Relaxed structures from a DFT study of Pt at the Σ11 (113)[1-10] symmetric tilt grain boundary in fcc Cu

They can include metastable forms and reference structures, such as a clean host or a free molecule. Learned potentials proposed many of the starting structures, and made any amorphous part.

A periodic cell (Cu175Pt), relaxed in r2SCAN with the first 24 atoms held:
176
Lattice="5.0567 -8.3857 0 5.0567 8.3857 0 0 0 24.0057" pbc="T T T"
Cu 5.689 -6.271 0
Cu 1.896 -2.078 0
Cu 4.424 -2.078 0
Cu 6.953 -2.078 0
Cu 3.16 2.115 0
Cu 5.689 2.115 0
Cu 8.217 2.115 0
Cu 4.424 6.308 0
Cu 3.16 -3.997 1.195
Cu 5.689 -3.997 1.195
Cu 1.896 0.196 1.195
Cu 4.425 0.196 1.195
Cu 6.953 0.196 1.195
Cu 9.481 0.196 1.195
Cu 3.16 4.389 1.195
Cu 5.689 4.389 1.195
Cu 3.16 -3.997 22.811
Cu 5.689 -3.997 22.811
Cu 1.896 0.196 22.811
Cu 4.425 0.196 22.811
Cu 6.953 0.196 22.811
Cu 9.481 0.196 22.811
Cu 3.16 4.389 22.811
Cu 5.689 4.389 22.811
Cu 4.428 -5.914 2.201
Cu 3.164 -1.721 2.201
Cu 5.691 -1.722 2.2
Cu 8.219 -1.721 2.201
Cu 1.899 2.472 2.202
Cu 4.427 2.472 2.201
Cu 6.956 2.471 2.201
Cu 5.691 6.664 2.2
Cu 4.43 -3.624 3.325
Cu 6.958 -3.624 3.325
Cu 0.637 0.57 3.324
Cu 3.166 0.57 3.324
Cu 5.694 0.569 3.324
Cu 8.222 0.57 3.324
Cu 4.429 4.763 3.324
Cu 6.958 4.762 3.324
Cu 5.697 -5.535 4.372
Cu 1.905 -1.342 4.368
Cu 4.434 -1.342 4.369
Cu 6.96 -1.342 4.369
Cu 3.169 2.851 4.371
Cu 5.698 2.851 4.367
Cu 8.227 2.851 4.37
Cu 4.432 7.043 4.368
Cu 3.173 -3.242 5.468
Cu 5.7 -3.241 5.47
Cu 1.909 0.95 5.465
Cu 9.492 0.95 5.466
Cu 4.437 0.95 5.465
Cu 6.964 0.95 5.466
Cu 3.171 5.143 5.468
Cu 5.7 5.144 5.465
Cu 4.44 -5.149 6.527
Cu 6.968 -5.149 6.527
Cu 0.647 -0.958 6.521
Cu 3.178 -0.958 6.523
Cu 5.704 -0.957 6.527
Cu 8.23 -0.958 6.524
Cu 4.441 3.236 6.521
Cu 6.967 3.236 6.521
Cu 5.708 -7.053 7.614
Cu 1.914 -2.859 7.618
Cu 4.443 -2.857 7.627
Cu 6.972 -2.857 7.627
Cu 3.182 1.336 7.617
Cu 5.707 1.335 7.62
Cu 8.233 1.336 7.619
Cu 4.443 5.527 7.619
Cu 3.177 -4.766 8.668
Cu 5.71 -4.768 8.673
Cu 1.92 -0.581 8.663
Cu 4.446 -0.574 8.671
Cu 6.974 -0.573 8.672
Cu 9.501 -0.581 8.664
Cu 3.188 3.62 8.668
Cu 5.71 3.616 8.666
Cu 4.433 -6.68 9.765
Cu 3.182 -2.475 9.796
Cu 5.714 -2.474 9.797
Cu 8.245 -2.475 9.795
Cu 1.939 1.705 9.763
Cu 4.455 1.714 9.791
Cu 6.973 1.715 9.791
Cu 5.714 5.901 9.787
Cu 4.43 -4.377 10.797
Cu 6.999 -4.377 10.796
Cu 0.658 -0.243 10.793
Cu 3.189 -0.204 10.805
Cu 5.715 -0.2 10.808
Cu 8.239 -0.205 10.806
Cu 4.459 3.991 10.805
Cu 6.972 3.992 10.805
Pt 5.724 -6.333 12.003
Cu 1.933 -2.133 12.003
Cu 4.457 -2.112 12.003
Cu 6.986 -2.112 12.004
Cu 3.248 2.068 12.003
Cu 5.724 2.073 12.003
Cu 8.201 2.07 12.004
Cu 4.455 6.253 12.003
Cu 4.438 -4.377 13.21
Cu 7.007 -4.378 13.21
Cu 0.664 -0.243 13.213
Cu 3.197 -0.205 13.201
Cu 5.722 -0.2 13.199
Cu 8.247 -0.204 13.201
Cu 4.466 3.991 13.202
Cu 6.979 3.992 13.201
Cu 4.437 -6.68 14.242
Cu 3.187 -2.475 14.211
Cu 5.719 -2.474 14.209
Cu 8.25 -2.475 14.211
Cu 1.942 1.704 14.243
Cu 4.459 1.714 14.216
Cu 6.978 1.715 14.215
Cu 5.719 5.901 14.219
Cu 3.181 -4.765 15.338
Cu 5.715 -4.767 15.334
Cu 1.925 -0.581 15.343
Cu 4.452 -0.574 15.335
Cu 6.979 -0.573 15.335
Cu 9.506 -0.581 15.343
Cu 3.192 3.62 15.339
Cu 5.715 3.617 15.34
Cu 5.711 -7.053 16.391
Cu 1.918 -2.859 16.387
Cu 4.447 -2.857 16.379
Cu 6.975 -2.857 16.379
Cu 3.185 1.336 16.388
Cu 5.711 1.335 16.386
Cu 8.237 1.336 16.387
Cu 4.447 5.527 16.387
Cu 4.443 -5.149 17.479
Cu 6.971 -5.149 17.479
Cu 0.651 -0.958 17.486
Cu 3.181 -0.958 17.484
Cu 5.707 -0.957 17.48
Cu 8.234 -0.958 17.483
Cu 4.444 3.236 17.486
Cu 6.97 3.236 17.485
Cu 3.176 -3.242 18.538
Cu 5.703 -3.241 18.536
Cu 1.911 0.95 18.54
Cu 6.967 0.95 18.54
Cu 9.494 0.95 18.54
Cu 4.439 0.95 18.54
Cu 3.173 5.143 18.537
Cu 5.703 5.143 18.54
Cu 5.699 -5.535 19.634
Cu 1.907 -1.342 19.639
Cu 4.437 -1.342 19.637
Cu 6.963 -1.342 19.637
Cu 3.17 2.851 19.636
Cu 5.7 2.851 19.639
Cu 8.229 2.851 19.636
Cu 4.435 7.043 19.638
Cu 4.431 -3.624 20.681
Cu 6.959 -3.624 20.681
Cu 0.638 0.569 20.682
Cu 3.167 0.569 20.682
Cu 5.695 0.569 20.683
Cu 8.223 0.569 20.682
Cu 4.43 4.762 20.682
Cu 6.96 4.762 20.682
Cu 4.428 -5.914 21.804
Cu 3.164 -1.721 21.805
Cu 5.692 -1.722 21.805
Cu 8.22 -1.721 21.804
Cu 1.899 2.472 21.804
Cu 4.427 2.472 21.805
Cu 6.956 2.472 21.805
Cu 5.692 6.664 21.805

A periodic cell (Cu175Pt), relaxed in r2SCAN with the first 24 atoms held:
176
Lattice="5.0567 -8.3857 0 5.0567 8.3857 0 0 0 24.0057" pbc="T T T"
Cu 5.689 -6.271 0
Cu 1.896 -2.078 0
Cu 4.424 -2.078 0
Cu 6.953 -2.078 0
Cu 3.16 2.115 0
Cu 5.689 2.115 0
Cu 8.217 2.115 0
Cu 4.424 6.308 0
Cu 3.16 -3.997 1.195
Cu 5.689 -3.997 1.195
Cu 1.896 0.196 1.195
Cu 4.425 0.196 1.195
Cu 6.953 0.196 1.195
Cu 9.481 0.196 1.195
Cu 3.16 4.389 1.195
Cu 5.689 4.389 1.195
Cu 3.16 -3.997 22.811
Cu 5.689 -3.997 22.811
Cu 1.896 0.196 22.811
Cu 4.425 0.196 22.811
Cu 6.953 0.196 22.811
Cu 9.481 0.196 22.811
Cu 3.16 4.389 22.811
Cu 5.689 4.389 22.811
Cu 4.427 -5.912 2.201
Cu 3.163 -1.72 2.2
Cu 5.691 -1.72 2.2
Cu 8.218 -1.72 2.2
Cu 1.898 2.473 2.203
Cu 4.426 2.473 2.201
Cu 6.955 2.473 2.198
Cu 5.69 6.665 2.199
Cu 4.43 -3.62 3.324
Cu 6.957 -3.62 3.325
Cu 0.635 0.572 3.322
Cu 3.165 0.572 3.321
Cu 5.694 0.572 3.321
Cu 8.221 0.572 3.322
Cu 4.427 4.766 3.324
Cu 6.957 4.766 3.321
Cu 5.696 -5.529 4.37
Cu 1.903 -1.338 4.365
Cu 4.433 -1.338 4.367
Cu 6.96 -1.337 4.37
Cu 3.168 2.857 4.37
Cu 5.697 2.856 4.365
Cu 8.223 2.856 4.365
Cu 4.43 7.048 4.367
Cu 3.17 -3.237 5.462
Cu 5.699 -3.234 5.47
Cu 1.907 0.956 5.459
Cu 4.438 0.958 5.461
Cu 6.963 0.957 5.462
Cu 9.489 0.957 5.462
Cu 5.699 5.149 5.462
Cu 3.171 5.151 5.47
Cu 4.433 -5.139 6.52
Cu 6.966 -5.138 6.524
Cu 0.644 -0.954 6.519
Cu 3.176 -0.954 6.518
Cu 5.702 -0.947 6.524
Cu 8.23 -0.947 6.525
Cu 4.442 3.246 6.521
Cu 6.966 3.242 6.52
Cu 5.688 -7.049 7.595
Cu 1.913 -2.859 7.617
Cu 4.437 -2.847 7.623
Cu 6.969 -2.842 7.625
Cu 3.194 1.336 7.593
Cu 5.71 1.341 7.618
Cu 8.228 1.341 7.618
Cu 4.445 5.539 7.623
Cu 3.175 -4.766 8.671
Cu 5.689 -4.733 8.665
Cu 1.916 -0.61 8.662
Cu 4.449 -0.573 8.672
Cu 6.973 -0.566 8.675
Cu 9.496 -0.573 8.673
Cu 5.714 3.62 8.671
Cu 3.199 3.652 8.664
Cu 4.403 -6.672 9.803
Cu 3.184 -2.492 9.798
Cu 5.705 -2.464 9.802
Cu 8.245 -2.464 9.803
Pt 1.92 1.715 9.814
Cu 4.493 1.711 9.802
Cu 6.976 1.714 9.8
Cu 5.711 5.893 9.798
Cu 4.441 -4.397 10.816
Cu 6.975 -4.336 10.837
Cu 0.627 -0.248 10.832
Cu 3.213 -0.249 10.831
Cu 5.72 -0.206 10.818
Cu 8.231 -0.205 10.819
Cu 4.454 3.988 10.816
Cu 6.976 3.98 10.814
Cu 5.7 -6.313 12.047
Cu 1.926 -2.138 12.014
Cu 4.457 -2.133 12.014
Cu 6.982 -2.115 12.019
Cu 3.208 2.072 12.046
Cu 5.725 2.069 12.018
Cu 8.241 2.07 12.018
Cu 4.451 6.252 12.014
Cu 4.45 -4.399 13.21
Cu 6.982 -4.396 13.217
Cu 0.662 -0.213 13.219
Cu 3.187 -0.213 13.218
Cu 5.716 -0.205 13.209
Cu 8.247 -0.205 13.209
Cu 4.455 3.986 13.211
Cu 6.981 3.985 13.208
Cu 4.449 -6.675 14.223
Cu 3.186 -2.483 14.219
Cu 5.714 -2.481 14.218
Cu 8.244 -2.482 14.218
Cu 1.922 1.709 14.226
Cu 4.452 1.711 14.224
Cu 6.979 1.71 14.221
Cu 5.716 5.902 14.219
Cu 3.181 -4.77 15.342
Cu 5.711 -4.772 15.342
Cu 1.919 -0.58 15.346
Cu 4.449 -0.58 15.343
Cu 6.975 -0.58 15.339
Cu 9.503 -0.58 15.343
Cu 3.183 3.614 15.342
Cu 5.713 3.615 15.343
Cu 5.706 -7.054 16.389
Cu 1.915 -2.859 16.388
Cu 4.443 -2.86 16.386
Cu 6.971 -2.86 16.386
Cu 3.18 1.331 16.39
Cu 5.708 1.333 16.387
Cu 8.235 1.332 16.387
Cu 4.443 5.525 16.386
Cu 4.44 -5.152 17.484
Cu 6.968 -5.153 17.484
Cu 0.647 -0.96 17.486
Cu 3.177 -0.96 17.487
Cu 5.705 -0.959 17.485
Cu 8.232 -0.959 17.485
Cu 4.44 3.233 17.484
Cu 6.969 3.234 17.487
Cu 3.172 -3.244 18.54
Cu 5.7 -3.244 18.539
Cu 1.908 0.948 18.541
Cu 4.436 0.948 18.541
Cu 6.965 0.95 18.541
Cu 9.492 0.949 18.541
Cu 3.172 5.141 18.539
Cu 5.7 5.141 18.54
Cu 5.697 -5.536 19.638
Cu 1.905 -1.344 19.639
Cu 4.434 -1.343 19.639
Cu 6.962 -1.344 19.639
Cu 3.169 2.85 19.638
Cu 5.697 2.85 19.639
Cu 8.226 2.85 19.639
Cu 4.433 7.042 19.639
Cu 4.43 -3.625 20.683
Cu 6.958 -3.624 20.682
Cu 0.637 0.568 20.683
Cu 3.165 0.568 20.683
Cu 5.694 0.568 20.683
Cu 8.222 0.569 20.683
Cu 4.429 4.761 20.683
Cu 6.958 4.761 20.682
Cu 4.427 -5.914 21.806
Cu 3.163 -1.722 21.806
Cu 5.691 -1.722 21.806
Cu 8.219 -1.722 21.805
Cu 1.898 2.471 21.805
Cu 4.426 2.471 21.806
Cu 6.955 2.472 21.805
Cu 5.691 6.664 21.806

A periodic cell (Cu175Pt), relaxed in r2SCAN with the first 24 atoms held:
176
Lattice="5.0567 -8.3857 0 5.0567 8.3857 0 0 0 24.0057" pbc="T T T"
Cu 5.689 -6.271 0
Cu 1.896 -2.078 0
Cu 4.424 -2.078 0
Cu 6.953 -2.078 0
Cu 3.16 2.115 0
Cu 5.689 2.115 0
Cu 8.217 2.115 0
Cu 4.424 6.308 0
Cu 3.16 -3.997 1.195
Cu 5.689 -3.997 1.195
Cu 1.896 0.196 1.195
Cu 4.425 0.196 1.195
Cu 6.953 0.196 1.195
Cu 9.481 0.196 1.195
Cu 3.16 4.389 1.195
Cu 5.689 4.389 1.195
Cu 3.16 -3.997 22.811
Cu 5.689 -3.997 22.811
Cu 1.896 0.196 22.811
Cu 4.425 0.196 22.811
Cu 6.953 0.196 22.811
Cu 9.481 0.196 22.811
Cu 3.16 4.389 22.811
Cu 5.689 4.389 22.811
Cu 4.427 -5.913 2.199
Cu 3.163 -1.72 2.2
Cu 5.691 -1.721 2.201
Cu 8.219 -1.721 2.201
Cu 1.898 2.473 2.2
Cu 4.427 2.473 2.199
Cu 6.955 2.472 2.199
Cu 5.691 6.666 2.2
Cu 4.43 -3.62 3.324
Cu 6.957 -3.621 3.325
Cu 0.635 0.572 3.322
Cu 3.165 0.572 3.322
Cu 5.694 0.572 3.323
Cu 8.22 0.571 3.323
Cu 4.428 4.765 3.324
Cu 6.957 4.765 3.322
Cu 5.696 -5.532 4.366
Cu 1.903 -1.338 4.366
Cu 4.433 -1.338 4.369
Cu 6.96 -1.338 4.37
Cu 3.168 2.854 4.366
Cu 5.696 2.854 4.364
Cu 8.225 2.854 4.364
Cu 4.43 7.048 4.369
Cu 3.17 -3.237 5.462
Cu 5.699 -3.236 5.468
Cu 1.906 0.955 5.462
Cu 4.437 0.954 5.464
Cu 6.963 0.955 5.468
Cu 9.489 0.954 5.465
Cu 3.17 5.149 5.469
Cu 5.699 5.148 5.462
Cu 4.436 -5.144 6.517
Cu 6.967 -5.145 6.517
Cu 0.645 -0.952 6.519
Cu 3.173 -0.952 6.519
Cu 5.702 -0.95 6.527
Cu 8.23 -0.95 6.528
Cu 4.441 3.243 6.517
Cu 6.966 3.241 6.515
Cu 5.702 -7.049 7.613
Cu 1.912 -2.851 7.615
Cu 4.435 -2.847 7.618
Cu 6.969 -2.849 7.625
Cu 3.18 1.336 7.613
Cu 5.705 1.344 7.623
Cu 8.233 1.344 7.624
Cu 4.445 5.538 7.619
Cu 5.688 -4.77 8.642
Cu 3.199 3.615 8.643
Cu 3.172 -4.764 8.66
Cu 1.915 -0.573 8.665
Cu 4.44 -0.564 8.671
Cu 6.971 -0.562 8.674
Cu 9.504 -0.564 8.671
Cu 5.715 3.621 8.66
Cu 4.445 -6.669 9.797
Cu 3.174 -2.471 9.79
Cu 5.685 -2.44 9.785
Cu 8.263 -2.441 9.785
Cu 1.919 1.676 9.774
Cu 4.45 1.716 9.796
Cu 6.976 1.724 9.799
Cu 5.719 5.914 9.79
Cu 4.396 -4.393 10.805
Pt 6.975 -4.382 10.837
Cu 0.653 -0.211 10.81
Cu 3.185 -0.21 10.811
Cu 5.709 -0.188 10.814
Cu 8.242 -0.188 10.814
Cu 4.499 3.99 10.803
Cu 6.976 3.992 10.803
Cu 5.71 -6.35 12.028
Cu 1.927 -2.128 12.004
Cu 4.45 -2.119 12.008
Cu 6.983 -2.076 12.033
Cu 3.203 2.037 12.027
Cu 5.723 2.072 12.009
Cu 8.246 2.073 12.009
Cu 4.46 6.265 12.007
Cu 4.459 -4.399 13.203
Cu 0.664 -0.213 13.206
Cu 3.193 -0.212 13.206
Cu 5.716 -0.195 13.206
Cu 8.252 -0.195 13.206
Cu 4.455 3.986 13.203
Cu 6.985 3.989 13.197
Cu 6.986 -4.402 13.295
Cu 4.455 -6.674 14.22
Cu 3.189 -2.484 14.211
Cu 5.71 -2.472 14.22
Cu 8.254 -2.472 14.22
Cu 1.926 1.699 14.232
Cu 4.453 1.712 14.22
Cu 6.982 1.719 14.214
Cu 5.718 5.901 14.212
Cu 3.185 -4.769 15.335
Cu 1.922 -0.584 15.34
Cu 4.449 -0.578 15.34
Cu 6.979 -0.573 15.335
Cu 9.508 -0.579 15.34
Cu 5.715 3.616 15.335
Cu 5.705 -4.774 15.359
Cu 3.196 3.612 15.361
Cu 5.709 -7.057 16.391
Cu 1.918 -2.86 16.383
Cu 4.443 -2.858 16.386
Cu 6.974 -2.858 16.381
Cu 3.183 1.33 16.392
Cu 5.711 1.334 16.383
Cu 8.238 1.334 16.383
Cu 4.449 5.527 16.387
Cu 4.438 -5.153 17.489
Cu 6.97 -5.154 17.491
Cu 0.65 -0.96 17.485
Cu 3.178 -0.96 17.485
Cu 5.708 -0.958 17.482
Cu 8.234 -0.958 17.482
Cu 4.447 3.233 17.49
Cu 6.971 3.234 17.481
Cu 3.173 -3.243 18.539
Cu 5.702 -3.243 18.537
Cu 1.91 0.947 18.542
Cu 4.44 0.949 18.541
Cu 6.967 0.95 18.539
Cu 9.494 0.949 18.541
Cu 3.174 5.142 18.537
Cu 5.703 5.142 18.54
Cu 5.698 -5.536 19.64
Cu 1.907 -1.344 19.639
Cu 4.436 -1.343 19.638
Cu 6.963 -1.343 19.637
Cu 3.171 2.849 19.64
Cu 5.701 2.85 19.64
Cu 8.226 2.85 19.64
Cu 4.434 7.042 19.638
Cu 4.431 -3.624 20.682
Cu 6.959 -3.624 20.681
Cu 0.637 0.568 20.683
Cu 3.167 0.568 20.683
Cu 5.695 0.568 20.683
Cu 8.223 0.568 20.683
Cu 4.43 4.762 20.682
Cu 6.959 4.761 20.683
Cu 4.427 -5.914 21.806
Cu 3.163 -1.722 21.805
Cu 5.692 -1.722 21.805
Cu 8.22 -1.722 21.805
Cu 1.899 2.471 21.806
Cu 4.428 2.471 21.806
Cu 6.955 2.471 21.807
Cu 5.691 6.664 21.805

A periodic cell (Cu175Pt), relaxed in r2SCAN with the first 24 atoms held:
176
Lattice="5.0567 -8.3857 0 5.0567 8.3857 0 0 0 24.0057" pbc="T T T"
Cu 5.689 -6.271 0
Cu 1.896 -2.078 0
Cu 4.424 -2.078 0
Cu 6.953 -2.078 0
Cu 3.16 2.115 0
Cu 5.689 2.115 0
Cu 8.217 2.115 0
Cu 4.424 6.308 0
Cu 3.16 -3.997 1.195
Cu 5.689 -3.997 1.195
Cu 1.896 0.196 1.195
Cu 4.425 0.196 1.195
Cu 6.953 0.196 1.195
Cu 9.481 0.196 1.195
Cu 3.16 4.389 1.195
Cu 5.689 4.389 1.195
Cu 3.16 -3.997 22.811
Cu 5.689 -3.997 22.811
Cu 1.896 0.196 22.811
Cu 4.425 0.196 22.811
Cu 6.953 0.196 22.811
Cu 9.481 0.196 22.811
Cu 3.16 4.389 22.811
Cu 5.689 4.389 22.811
Cu 4.426 -5.913 2.198
Cu 3.163 -1.719 2.198
Cu 5.692 -1.72 2.201
Cu 8.22 -1.719 2.202
Cu 1.898 2.472 2.198
Cu 4.428 2.473 2.197
Cu 6.956 2.473 2.197
Cu 5.69 6.666 2.201
Cu 4.428 -3.619 3.32
Cu 6.957 -3.618 3.325
Cu 0.634 0.572 3.322
Cu 3.165 0.572 3.319
Cu 5.696 0.573 3.322
Cu 8.222 0.574 3.326
Cu 4.429 4.767 3.325
Cu 6.959 4.767 3.32
Cu 5.693 -5.529 4.362
Cu 1.905 -1.337 4.365
Cu 4.431 -1.336 4.365
Cu 6.96 -1.334 4.373
Cu 3.168 2.855 4.358
Cu 5.701 2.858 4.36
Cu 8.225 2.857 4.364
Cu 4.433 7.051 4.373
Cu 3.171 -3.236 5.463
Cu 5.693 -3.23 5.462
Cu 1.905 0.952 5.459
Cu 4.438 0.951 5.458
Cu 6.963 0.961 5.469
Cu 9.492 0.962 5.47
Cu 3.171 5.154 5.465
Cu 5.705 5.155 5.462
Cu 6.945 -5.15 6.489
Cu 4.432 -5.143 6.521
Cu 3.175 -0.957 6.522
Cu 0.65 -0.943 6.527
Cu 5.699 -0.943 6.527
Cu 8.231 -0.939 6.527
Cu 4.46 3.234 6.488
Cu 6.973 3.242 6.522
Cu 5.703 -7.046 7.629
Cu 1.92 -2.852 7.625
Cu 4.436 -2.851 7.624
Cu 6.948 -2.817 7.612
Cu 3.177 1.293 7.608
Cu 5.709 1.34 7.629
Cu 8.234 1.346 7.632
Cu 4.465 5.569 7.611
Cu 3.182 -4.767 8.679
Cu 5.668 -4.764 8.68
Cu 1.913 -0.584 8.681
Cu 4.448 -0.584 8.682
Cu 6.972 -0.563 8.684
Cu 9.502 -0.563 8.684
Pt 3.182 3.618 8.68
Cu 5.753 3.619 8.68
Cu 4.443 -6.672 9.812
Cu 3.185 -2.485 9.804
Cu 5.709 -2.479 9.809
Cu 8.242 -2.445 9.83
Cu 1.9 1.685 9.827
Cu 4.468 1.684 9.827
Cu 6.981 1.713 9.812
Cu 5.718 5.906 9.808
Cu 4.442 -4.399 10.823
Cu 0.65 -0.213 10.822
Cu 3.183 -0.217 10.82
Cu 5.716 -0.213 10.823
Cu 8.24 -0.199 10.827
Cu 6.989 3.986 10.824
Cu 6.952 -4.393 10.861
Cu 4.478 3.992 10.861
Cu 5.716 -6.324 12.023
Cu 1.926 -2.131 12.014
Cu 4.456 -2.13 12.014
Cu 6.982 -2.121 12.026
Cu 3.192 2.062 12.025
Cu 5.724 2.061 12.024
Cu 8.248 2.066 12.021
Cu 4.457 6.264 12.025
Cu 4.457 -4.401 13.21
Cu 6.982 -4.401 13.231
Cu 0.665 -0.207 13.212
Cu 3.192 -0.21 13.209
Cu 5.718 -0.206 13.213
Cu 8.248 -0.207 13.214
Cu 4.454 3.984 13.231
Cu 6.979 3.985 13.211
Cu 4.452 -6.677 14.222
Cu 3.188 -2.483 14.215
Cu 5.715 -2.48 14.221
Cu 8.245 -2.482 14.224
Cu 1.925 1.708 14.223
Cu 4.452 1.709 14.223
Cu 6.982 1.709 14.222
Cu 5.718 5.905 14.221
Cu 3.185 -4.772 15.339
Cu 5.71 -4.773 15.348
Cu 1.922 -0.58 15.342
Cu 4.448 -0.579 15.342
Cu 6.977 -0.579 15.344
Cu 9.506 -0.579 15.343
Cu 5.716 3.613 15.348
Cu 3.184 3.612 15.352
Cu 5.71 -7.054 16.388
Cu 1.917 -2.861 16.386
Cu 4.444 -2.861 16.386
Cu 6.972 -2.861 16.388
Cu 3.181 1.331 16.39
Cu 5.709 1.332 16.388
Cu 8.238 1.333 16.389
Cu 4.446 5.524 16.388
Cu 4.44 -5.152 17.487
Cu 6.969 -5.154 17.489
Cu 0.649 -0.96 17.485
Cu 3.178 -0.961 17.485
Cu 5.705 -0.96 17.486
Cu 8.234 -0.96 17.485
Cu 4.442 3.232 17.489
Cu 6.971 3.233 17.487
Cu 3.173 -3.244 18.54
Cu 5.701 -3.244 18.541
Cu 1.909 0.948 18.541
Cu 4.438 0.948 18.541
Cu 6.966 0.948 18.541
Cu 9.495 0.948 18.541
Cu 3.173 5.141 18.54
Cu 5.702 5.141 18.54
Cu 5.698 -5.536 19.64
Cu 1.906 -1.344 19.639
Cu 4.434 -1.344 19.639
Cu 6.963 -1.344 19.639
Cu 3.17 2.849 19.64
Cu 5.699 2.849 19.64
Cu 8.227 2.849 19.641
Cu 4.434 7.042 19.639
Cu 4.43 -3.625 20.683
Cu 6.958 -3.624 20.683
Cu 0.638 0.567 20.683
Cu 3.166 0.568 20.683
Cu 5.694 0.567 20.683
Cu 8.223 0.568 20.683
Cu 4.43 4.761 20.683
Cu 6.958 4.761 20.683
Cu 4.427 -5.915 21.806
Cu 3.162 -1.721 21.806
Cu 5.691 -1.722 21.806
Cu 8.219 -1.722 21.806
Cu 1.898 2.471 21.806
Cu 4.427 2.471 21.806
Cu 6.955 2.471 21.806
Cu 5.691 6.664 21.805
